Simulation summary

According to DFT-r2SCAN, Bi as a dilute alloying solute in Zr₄₈Si₁₅Bi (P1, no. 1) has a solution energy E_sol of the solute of -1.15 eV, a dopant ΔH_sol at saturation of 0.33 eV, a solute misfit volume ΔV of 13.9 Å³ and an Eb (solute–vacancy) of -0.01 eV.
At the DFT-r2SCAN level, Ti as a dilute alloying solute in Zr₄₈TiSi₁₅ (P1, no. 1) (remark: with the Ti on Zr) shows a solution energy E_sol of the solute of 0.18 eV, a dopant ΔH_sol at saturation of 0.22 eV, a solute misfit volume ΔV of -5.1 Å³ and an Eb (solute–vacancy) of 0.09 eV.